First-principles data

optPBE-vdW predicts that Ag3 Co7 (Amm2) has a magnetic moment of 1.17 μB/atom.
MACE-MPA-0 (machine-learned potential) predicts that the (110) surface of Pd7Al3 (C2/m) (7.7 Å film) has a specific surface energy of 1.61 J/m^2.